crystal  symmetry  case  method  remark  Fermi contact term for ⁶⁹Ga [MHz]  anisotropic part (A∥ − a_iso)/2 of the ⁶⁹Ga hyperfine interaction [MHz]
wurtzite GaN  No. 186  vacancy–vacancy complex (V_Ga–V_N), charge +3, spin 3/2, about Cs symmetry, nucleus: Ga with 4 N at 1.93 to 1.95 Å, 1.93 Å from the atom with the most spin, mean of 2 alike  DD-PBE0 on HSE06 geometries  a state with opposed spins is lower; the ground state is unsure; the isotropic part lacks core polarization  -36.3  -0.52